DFT results

Within r2SCAN+rVV10, thorium nitride bromide (space group No. 129) is found to have a splitting between the top two valence bands at the VBM of 1.11 eV, a minimum interband spacing to the next-higher band over near-edge electron states of 0.89 eV, a smallest energy separation to the next band among states near the valence band maximum of 0.51 eV, an energy separation between the CBM and the opposite-spin conduction band edge of 0.00 eV and a magnitude of the exchange splitting of the valence band edge of 0.00 eV.

Within r2SCAN+rVV10, HfZr2Cl6 (space group Cm) is found to have a splitting between the top two valence bands at the VBM of 0.01 eV, a minimum interband spacing to the next-higher band over near-edge electron states of 0.03 eV, a smallest energy separation to the next band among states near the valence band maximum of 0.00 eV and an average in-plane m_h* of 0.45 m_0.

Within r²SCAN, ZrPI (space group No. 166) is found to have a splitting between the top two valence bands at the VBM of 1.49 eV, a minimum interband spacing to the next-higher band over near-edge electron states of 0.00 eV, a smallest energy separation to the next band among states near the valence band maximum of 1.39 eV and a limited m*_DOS for electrons (r2SCAN) of 1.04 m_0.

Within r2SCAN+rVV10, ordered Hf0.5Zr0.5SeS2 (space group No. 6) is found to have a splitting between the top two valence bands at the VBM of 0.34 eV, a minimum interband spacing to the next-higher band over near-edge electron states of 0.71 eV, a smallest energy separation to the next band among states near the valence band maximum of 0.31 eV and an electron effective mass averaged in the layer plane of 0.19 m_0.

Within r2SCAN+rVV10, Rb2SnBr4 (space group Cmce) is found to have a splitting between the top two valence bands at the VBM of 1.83 eV, a minimum interband spacing to the next-higher band over near-edge electron states of 0.28 eV, a smallest energy separation to the next band among states near the valence band maximum of 1.69 eV and an average effective mass of the heavier carrier of 0.34 m_0.

Within r2SCAN+rVV10, CaSiI4 (space group No. 11) is found to have a splitting between the top two valence bands at the VBM of 0.26 eV, a minimum interband spacing to the next-higher band over near-edge electron states of 0.19 eV, a smallest energy separation to the next band among states near the valence band maximum of 0.04 eV, a lightest in-plane electron effective mass of 0.23 m_0 and an in-plane electron mass anisotropy m*_max/m*_min of 212.8.

alpha-ZrI2 (space group P21/m) was studied in r2SCAN+rVV10, where its splitting between the top two valence bands at the VBM equals 0.44 eV, its average effective mass of the heavier carrier equals 1.07 m_0 and its electron vs. hole anisotropy contrast equals 12.6.

MgZnO2 (space group I41/amd) was studied in r²SCAN, where its splitting between the top two valence bands at the VBM equals 0.02 eV.

Within r²SCAN, Si12O23 (space group No. 1) is found to have a splitting between the top two valence bands at the VBM of 0.68 eV, a minimum interband spacing to the next-higher band over near-edge electron states of 0.41 eV, a smallest energy separation to the next band among states near the valence band maximum of 0.53 eV, an energy separation between the CBM and the opposite-spin conduction band edge of 0.00 eV, a magnitude of the exchange splitting of the valence band edge of 0.00 eV and an average effective mass of the heavier carrier of 9.73 m_0.

rubidium gold chloride (RbAuCl3) (space group No. 12) was studied in r²SCAN, where its splitting between the top two valence bands at the VBM equals 0.72 eV, its minimum interband spacing to the next-higher band over near-edge electron states equals 3.41 eV, its smallest energy separation to the next band among states near the valence band maximum equals 0.58 eV and its greater of the electron and hole DOS masses m_DOS in r²SCAN equals 1.39 m_0.

Within r²SCAN, cesium chromium telluride (CsCrTe2) (space group No. 166) is found to have a splitting between the top two valence bands at the VBM of 0.00 eV, a minimum interband spacing to the next-higher band over near-edge electron states of 0.55 eV and a smallest energy separation to the next band among states near the valence band maximum of 0.00 eV.

strontium titanium tin oxide (Sr8TiSn3O16) (space group No. 71) was studied in r²SCAN, where its splitting between the top two valence bands at the VBM equals 0.27 eV, its minimum interband spacing to the next-higher band over near-edge electron states equals 0.07 eV, its smallest energy separation to the next band among states near the valence band maximum equals 0.00 eV, its energy separation between the CBM and the opposite-spin conduction band edge equals 0.00 eV and its magnitude of the exchange splitting of the valence band edge equals 0.00 eV.

Within r2SCAN+rVV10, Ge2SeBr2 (space group No. 31) is found to have a splitting between the top two valence bands at the VBM of 0.90 eV, a minimum interband spacing to the next-higher band over near-edge electron states of 0.00 eV, a smallest energy separation to the next band among states near the valence band maximum of 0.65 eV, an energy separation between the CBM and the opposite-spin conduction band edge of 0.00 eV, a magnitude of the exchange splitting of the valence band edge of 0.00 eV and an average in-plane m_h* of 0.28 m_0.

HfCuNaSeS2 (space group No. 63) was studied in r²SCAN, where its splitting between the top two valence bands at the VBM equals 0.40 eV, its minimum interband spacing to the next-higher band over near-edge electron states equals 0.00 eV, its smallest energy separation to the next band among states near the valence band maximum equals 0.27 eV, its energy separation between the CBM and the opposite-spin conduction band edge equals 0.00 eV, its magnitude of the exchange splitting of the valence band edge equals 0.00 eV and its average effective mass of the heavier carrier equals 0.69 m_0.

Within r²SCAN, thallium lead tantalum oxide (TlPb2Ta3O10) (space group No. 25) is found to have a splitting between the top two valence bands at the VBM of 0.32 eV, a minimum interband spacing to the next-higher band over near-edge electron states of 0.00 eV, a smallest energy separation to the next band among states near the valence band maximum of 0.14 eV, an energy separation between the CBM and the opposite-spin conduction band edge of 0.00 eV and a magnitude of the exchange splitting of the valence band edge of 0.00 eV.

Dion–Jacobson Nb3Sr2RbO10 was studied in a calculation of effective masses (r2SCAN on HSE06's structure, without spin-orbit coupling), where its splitting between the top two valence bands at the VBM equals 0.00 eV, its smallest r2SCAN-calculated vertical energy difference between the electron band and the next band near the CB edge equals 0.43 eV and its smallest energy separation to the next band among states near the valence band maximum equals 0.00 eV.

Within r²SCAN, calcium yttrium aluminate (space group No. 107) is found to have a splitting between the top two valence bands at the VBM of 0.53 eV, a minimum interband spacing to the next-higher band over near-edge electron states of 1.47 eV, a smallest energy separation to the next band among states near the valence band maximum of 0.10 eV, an energy separation between the CBM and the opposite-spin conduction band edge of 0.00 eV and a magnitude of the exchange splitting of the valence band edge of 0.00 eV.

Within r²SCAN, Rb2O (space group P-3m1) is found to have a splitting between the top two valence bands at the VBM of 0.12 eV, a minimum interband spacing to the next-higher band over near-edge electron states of 3.61 eV, a smallest energy separation to the next band among states near the valence band maximum of 0.03 eV and an average in-plane electron effective mass (r2SCAN) of 0.38 m_0.

SnAs2S (space group No. 11) was studied in r2SCAN+rVV10, where its splitting between the top two valence bands at the VBM equals 0.56 eV, its minimum interband spacing to the next-higher band over near-edge electron states equals 0.04 eV, its smallest energy separation to the next band among states near the valence band maximum equals 0.43 eV, its lightest in-plane electron effective mass equals 0.11 m_0 and its in-plane electron mass anisotropy m*_max/m*_min equals 1.2.

CsAgCl2 (space group P4/nmm) was studied in r²SCAN, where its splitting between the top two valence bands at the VBM equals 0.00 eV, its minimum interband spacing to the next-higher band over near-edge electron states equals 0.83 eV, its smallest energy separation to the next band among states near the valence band maximum equals 0.00 eV, its energy separation between the CBM and the opposite-spin conduction band edge equals 0.00 eV and its magnitude of the exchange splitting of the valence band edge equals 0.00 eV.

ZrNCl (space group R-3m) was studied in r2SCAN+rVV10, where its splitting between the top two valence bands at the VBM equals 1.63 eV, its minimum interband spacing to the next-higher band over near-edge electron states equals 1.09 eV, its smallest energy separation to the next band among states near the valence band maximum equals 1.46 eV and its average in-plane m_h* equals 1.17 m_0.

barium hafnium nitride (BaHfN2) (space group No. 129) was studied in r2SCAN+rVV10, where its splitting between the top two valence bands at the VBM equals 0.00 eV, its minimum interband spacing to the next-higher band over near-edge electron states equals 0.11 eV and its smallest energy separation to the next band among states near the valence band maximum equals 0.00 eV.

alpha-dilithium oxide was studied in r²SCAN, where its splitting between the top two valence bands at the VBM equals 0.00 eV, its smallest energy separation to the next band among states near the valence band maximum equals 0.00 eV, its energy separation between the CBM and the opposite-spin conduction band edge equals 0.00 eV and its magnitude of the exchange splitting of the valence band edge equals 0.00 eV.

Within r2SCAN+rVV10, rubidium silver telluride (RbAgTe) (space group No. 129) is found to have a splitting between the top two valence bands at the VBM of 0.00 eV, a minimum interband spacing to the next-higher band over near-edge electron states of 0.41 eV and a smallest energy separation to the next band among states near the valence band maximum of 0.00 eV.

Mn2Ga2S5 (space group P-3m1) was studied in r²SCAN, where its splitting between the top two valence bands at the VBM equals 0.46 eV, its minimum interband spacing to the next-higher band over near-edge electron states equals 0.25 eV and its smallest energy separation to the next band among states near the valence band maximum equals 0.30 eV.

silver magnesium scandium bromide (AgMgScBr6) (space group No. 149) was studied in r²SCAN, where its splitting between the top two valence bands at the VBM equals 0.38 eV, its minimum interband spacing to the next-higher band over near-edge electron states equals 0.00 eV, its smallest energy separation to the next band among states near the valence band maximum equals 0.00 eV and its average in-plane hole effective mass (r2SCAN) equals 1.78 m_0.

Within r2SCAN+rVV10, K2MnAsCl (space group P4/nmm) is found to have a splitting between the top two valence bands at the VBM of 0.00 eV, a minimum interband spacing to the next-higher band over near-edge electron states of 0.44 eV, a smallest energy separation to the next band among states near the valence band maximum of 0.00 eV, an energy separation between the CBM and the opposite-spin conduction band edge of 0.00 eV and a magnitude of the exchange splitting of the valence band edge of 0.00 eV.

TlPb2Nb3O10 (space group P3m1) was studied in r²SCAN, where its splitting between the top two valence bands at the VBM equals 0.09 eV, its minimum interband spacing to the next-higher band over near-edge electron states equals 0.36 eV, its smallest energy separation to the next band among states near the valence band maximum equals 0.00 eV, its energy separation between the CBM and the opposite-spin conduction band edge equals 0.00 eV and its magnitude of the exchange splitting of the valence band edge equals 0.00 eV.

KMnAs (space group P4/nmm) was studied in r2SCAN+rVV10, where its splitting between the top two valence bands at the VBM equals 0.00 eV, its minimum interband spacing to the next-higher band over near-edge electron states equals 0.00 eV and its smallest energy separation to the next band among states near the valence band maximum equals 0.00 eV.

Bi2O2ICl (space group P4mm) was studied in r2SCAN+rVV10, where its splitting between the top two valence bands at the VBM equals 0.76 eV, its minimum interband spacing to the next-higher band over near-edge electron states equals 0.69 eV, its smallest energy separation to the next band among states near the valence band maximum equals 0.52 eV and its average in-plane m_h* equals 0.52 m_0.

Within r2SCAN+rVV10, Mn2Cs3GeCl9 (space group No. 38) is found to have a splitting between the top two valence bands at the VBM of 1.44 eV, a minimum interband spacing to the next-higher band over near-edge electron states of 0.00 eV, a smallest energy separation to the next band among states near the valence band maximum of 1.32 eV, an energy separation between the CBM and the opposite-spin conduction band edge of 0.00 eV and a magnitude of the exchange splitting of the valence band edge of 0.00 eV.

In2ONCl (space group No. 166) was studied in r2SCAN+rVV10, where its splitting between the top two valence bands at the VBM equals 0.00 eV, its minimum interband spacing to the next-higher band over near-edge electron states equals 1.43 eV, its smallest energy separation to the next band among states near the valence band maximum equals 0.00 eV and its electron effective mass averaged in the layer plane equals 0.24 m_0.